Simulation summary

compound & theory & remark & result \\
\hline
individual Co atom on the (110) surface of Cu & transition-state theory on r2SCAN+rVV10 & this method missed its lab check on barriers; the prefactor is assumed, and may be tenfold off & rate per path of hopping in the easiest direction (25 °C) 4.9e+06 s⁻¹; rate per path of hopping in the easiest direction (100 °C) 7.6e+07 s⁻¹; rate per path of hopping in the easiest direction (250 °C) 1.7e+09 s⁻¹; rate per path of hopping in the easiest direction (400 °C) 9.8e+09 s⁻¹ \\
single Cu adatom on a single pseudomorphic layer of Mo on Ru(0001) & transition-state theory on r2SCAN+rVV10 & not checked against measurements; the added element's arrangement is assumed & rate per path of hopping in the easiest direction (25 °C) 8.7e+10 s⁻¹ \\